Calculations on CaAuHg3 [I4mm] with LDA (remark: doubtful: it includes the strain energy of another functional's geometry) yield an enthalpy of formation of -0.38 eV per atom.

Calculations on Ni2Co5Cu [Cmmm] with LDA yield an enthalpy of formation of 0.06 eV per atom.

With rev-vdW-DF2, we obtain for Ni5TiS2 [I4/mmm] an enthalpy of formation of -0.51 eV per atom.

Calculations on Y5NiSe4 [I4/m] with LDA (remark: doubtful: it includes the strain energy of another functional's geometry) yield an enthalpy of formation of -1.62 eV per atom.

Calculations on AlGaSnBi2 [P4/nmm] with PBEsol+D3(BJ) (remark: doubtful: it includes the strain energy of another functional's geometry) yield an enthalpy of formation of 0.11 eV per atom.

With PBEsol, we obtain for ordered CaSnSe0.5S1.5 [I4/mmm] an enthalpy of formation of -1.31 eV per atom.

Calculations on CsAg2OCl [P4/mmm] with PBEsol yield an enthalpy of formation of -0.60 eV per atom.

Calculations on ordered MgSnSe1.5Te0.5 [Amm2] with HSE06 (remark: doubtful: it includes the strain energy of another functional's geometry) yield an enthalpy of formation of -0.64 eV per atom.

With BEEF-vdW, we obtain for Sb2SeTe2 [R3m] (remark: doubtful: it includes the strain energy of another functional's geometry) an enthalpy of formation of -0.16 eV per atom.

Calculations on SrVAsO6 [P312] with vdW-DF (remark: doubtful: it includes the strain energy of another functional's geometry) yield an enthalpy of formation of -2.13 eV per atom.

Calculations on NbSnTe4 [C2/m] with r2SCAN+rVV10 (remark: doubtful: it includes the strain energy of another functional's geometry) yield an enthalpy of formation of -0.31 eV per atom.

Calculations on InAl5P2As4 [P3m1] with r2SCAN yield an enthalpy of formation of -0.60 eV per atom.

Calculations on YNi4Cd [F-43m] with PBEsol yield an enthalpy of formation of -0.37 eV per atom.

Calculations on Co2Ag2Cu [I4mm] with r2SCAN (remark: doubtful: it relaxed to a cell whose proportions differ from the given one's by over 8%) yield an enthalpy of formation of 0.15 eV per atom.

Calculations on CsTlHg2Sb2 [P-3m1] with vdW-DF2 yield an enthalpy of formation of -0.13 eV per atom.

With PBEsol, we obtain for MgCu3 [Pmmn] an enthalpy of formation of -0.05 eV per atom.

With PBEsol, we obtain for Tl2NaLaF6 [I4/m] an enthalpy of formation of -2.82 eV per atom.

Calculations on Au3GaSbBi [P21/m] with r2SCAN (remark: doubtful: it includes the strain energy of another functional's geometry) yield an enthalpy of formation of -0.03 eV per atom.

Calculations on C26H12S8 [P-1] with rVV10 yield an enthalpy of formation of 0.04 eV per atom.

With PBEsol, we obtain for ordered Cd0.4Hg0.6Te0.1S0.3Se0.6 [Pm] an enthalpy of formation of -0.33 eV per atom.

As measured, Re3Si (phase not stated) has a formation enthalpy of -51.7 kJ/mol (298 K). With PBEsol, we obtain for Re3Si [Fm-3m] an enthalpy of formation of 0.11 eV per atom.

Calculations on V3W3Sb2 [R32] with PBEsol yield an enthalpy of formation of 0.01 eV per atom.

In experiments on IrS2 (Pnma), the formation enthalpy is -138 kJ/mol. With r2SCAN, we obtain for iridium disulfide (IrS2) [P42/mnm] an enthalpy of formation of -0.30 eV per atom.

Calculations on SiSeS [P2/m] with r2SCAN yield an enthalpy of formation of -0.24 eV per atom.

With r2SCAN, we obtain for CuLi2IrH6 [P-3m1] an enthalpy of formation of -0.33 eV per atom.

With HSE06, we obtain for ordered Cs0.75Na0.25O2 [C2/m] (remark: doubtful: it includes the strain energy of another functional's geometry) an enthalpy of formation of -0.50 eV per atom.

Calculations on Mo3VSe8 [P-6m2] with LDA (remark: doubtful: it includes the strain energy of another functional's geometry) yield an enthalpy of formation of -0.72 eV per atom.

With r2SCAN, we obtain for Ba5CuZn4 [P4/mmm] an enthalpy of formation of -0.10 eV per atom.

With BEEF-vdW, we obtain for La3Y2GaO9 [P3m1] (remark: doubtful: it includes the strain energy of another functional's geometry) an enthalpy of formation of -3.11 eV per atom.

Calculations on Li3AgLu4Se8 [P-3m1] with r2SCAN yield an enthalpy of formation of -1.76 eV per atom.

Calculations on Mn3PtPd2 [P4/mmm] with PET-OMat-S (machine-learned potential) (remark: not the ground state) yield an enthalpy of formation of -0.27 eV per atom.

With PET-OMat-S (machine-learned potential), we obtain for Hf4C2AsS [P-6m2] an enthalpy of formation of -1.19 eV per atom.